compound; space group; system; method; result
BiSbSe3; Cc; -; PBEsol; formation energy from the elements -0.2 eV/atom
LaCoIn4; Cmcm; -; SevenNet-l3i5 (machine-learned potential); formation energy from the elements -0.3 eV/atom
FePdPt2Ni4; P-4m2; at a pressure of 6 GPa; PBEsol; V/N 12 A^3/atom
Hf3Te4; R-3m; -; rev-vdW-DF2; V/N 26 A^3/atom